- CaBi2SnO6 (R-3): PBE computed minimum direct band gap 2.848 eV